Calculated properties

## Mg2Ir2Al3 in C2/m
r2SCAN results
Vzz(Ir): -22.6 ×10²¹ V/m²
EFG asymmetry (Ir): 0.36

## vertical YOI/PbBi2Te4 heterostructure of monolayers
HSE06 with a spin-orbit shift results
calculated Eg(bottom layer): 0.449 eV
calculated Eg(top layer): 4.443 eV

## tetragonal Zn6Au2Ba in P4/mmm, #123
r2SCAN results
magnitude of CQ(Au): 141 MHz
highest Au NQR frequency: 70.3 MHz

## tetragonal HfBaN2 in P4/nmm, #129, N_i
r²SCAN with HSE06 band edges results
remark: further charges may be stable
classical NMP barrier (e⁻ capture, initial charge state +1): 0.20 eV